First-principles data

We ran LAK on r2SCAN geometries on ZnO (P63mc) at a doping level of 2.6×10²¹ cm⁻³ (6.25% substitution of Zn by Ti) (neutral dopants in periodic images, cell of undoped host at r2SCAN, Cs, no SOC) (remark: not checked against measurements; another form is close in energy, and other methods may prefer it) and found that its mean energy of the third-lowest majority-spin Ti d level in the conduction band (above the valence band edge) is 4.60 eV, its bottom of the third-lowest majority-spin Ti d level in the conduction band (above the valence band edge) is 3.55 eV, its top of the third-lowest majority-spin Ti d level in the conduction band (above the valence band edge) is 5.43 eV, its filling of the third-lowest majority-spin Ti d level in the conduction band is 0.0 % and its share on Ti of the third-lowest majority-spin Ti d level in the conduction band is 62 %.